First-principles data

Crystal & Symmetry & Method & Result \\
\hline
AlCuCoNb & P4mm, tetragonal & PBEsol & elastic constant C13 141.1 GPa; elastic constant C33 251.3 GPa; elastic constant C44 129.9 GPa; Drude plasma energy (mean over directions) 4.700 eV; Drude plasma energy (in the basal plane) 5.326 eV; Drude plasma energy (along c) 3.089 eV \\
CuIr2W & P4/mmm, tetragonal & PBEsol & elastic constant C13 231.2 GPa; elastic constant C33 366.8 GPa; elastic constant C44 178.1 GPa; Drude plasma energy (mean over directions) 7.314 eV; Drude plasma energy (in the basal plane) 7.848 eV; Drude plasma energy (along c) 6.109 eV \\
CdMgS2 & P3m1 & PBEsol & elastic constant C13 44.74 GPa; elastic constant C33 89.25 GPa; elastic constant C44 15.20 GPa; Poisson's ratio (Hill average) 0.371; longitudinal speed of sound in a polycrystal 4.838 km/s; transverse speed of sound in a polycrystal 2.192 km/s \\
Ga2S3 & R-3c & PBEsol & elastic constant C13 54.41 GPa; elastic constant C33 157.4 GPa; elastic constant C44 21.26 GPa; Poisson's ratio (Hill average) 0.350; longitudinal speed of sound in a polycrystal 5.595 km/s; transverse speed of sound in a polycrystal 2.687 km/s \\